DFT results

## low-density a-InGaZnO4 model with ρ = 5.24 g·cm⁻³, Zn atom (bonded to 4 O at 1.90 to 2.10 Å), defect-free, quenched sample 6
DFT-r2SCAN results
remark: such values missed their lab check; a learned potential made the glass
⁶⁷Zn quadrupolar coupling constant C_Q: 22.9 MHz
quadrupolar asymmetry parameter ηQ: 0.80

## pristine ruthenium (0001) substrate, F atom (in F4W; bonded to W; one of 2 alike) of the adsorbed product of the step WF5* → WF4* + F* (earlier: WF6 dissociates at its bond to F), coverage 0.99 per nm²
r2SCAN on r2SCAN+rVV10 geometries results
remark: the product may have lower forms
ground-state QTAIM charge of F: -0.61 e
Bader charge on F in the core-hole state, including the charge of the hole: 0.02 e
extra electrons in the adsorbate's Bader volumes with the core hole relative to the ground state (overestimate of charge transfer): 0.80

## splitting of Mo(PF3)5* into Mo(PF3)4* and PF3* on the tetragonal MoSi2(112) surface with silicon as the outermost layer
RPBE//rev-vdW-DF2 results
remark: this method puts whole depositions too far uphill; the surface itself rearranges
surface reaction energy ΔE, each adsorbate in its own cell: 0.41 eV

## loss of one Cl atom from adsorbed ZnCl2 to the Ir(111) surface, leaving ZnCl* and Cl*
rev-vdW-DF2 results
remark: this method puts whole depositions too far uphill
surface reaction energy ΔE, each adsorbate in its own cell: -0.16 eV

## reaction MoCp(CO)2* → Mo(CO)2* + (Cp)* on Mo(110) precovered with 11.4 O per nm², 1.75 nm² cell
r2SCAN+rVV10//rev-vdW-DF2 results
remark: this method puts whole depositions too far uphill; the layer rearranges into a higher form than its reference, and a lower one may exist; the layer has a lower arrangement that the search missed
surface reaction energy ΔE, each adsorbate in its own cell: 1.80 eV

## GaN (P63mc) with Si on 6.25% of the N sites (2.7×10²¹ cm⁻³), periodic array of neutral dopants, at the undoped r2SCAN lattice, no spin-orbit coupling
HSE06 on r2SCAN geometries results
remark: not checked against measurements
band velocity relative to the undoped band's (corrected for the array's band folding, valence band, at the level that one hole per dopant would reach): 0.97
spectral weight kept by the valence band after unfolding, at the nominal EF for one hole per dopant: 56 %
share of the band on Si (valence band, at the level that one hole per dopant would reach): 0.1 %
share of the band on the replaced atom before doping (valence band, at the level that one hole per dopant would reach): 4.8 %

## BBr(a) → B(a) + Br(a) dissociation step on the W(110) facet
rev-vdW-DF2 results
remark: not checked against measurements
surface reaction energy ΔE, each adsorbate in its own cell: -0.76 eV

## amorphous Si3N4 with 4.3 NH2 and 4.3 NH per 100 Å² of surface, tetrakis(dimethylamido)hafnium adsorbed on a full inhibitor layer of trichloro(propyl)silane (bound by Si(nPr)Cl3 + H* → SiC3H7Cl2* + HCl; 2.6 per nm²), 1.16 nm² cell
r2SCAN+rVV10 results
remark: not checked against measurements; one patch of a glass that a learned potential made; the slab has a lower form
ΔE_ads for the molecularly adsorbed state (negative = stable): -0.79 eV